DFT results

Ni3Fe(11-20) (space group R-3m), 4.9 Å film by PBEsol+DMFT → largest lasting moment of a d shell in the paramagnet 2.727 μB, largest instantaneous moment of a d shell 2.887 μB
Ta5NbN3 (space group R3), neutral niobium vacancy (V_Nb), 36-atom cell by PBEsol+DMFT → largest lasting moment of a d shell in the paramagnet 0.041 μB, largest instantaneous moment of a d shell 1.680 μB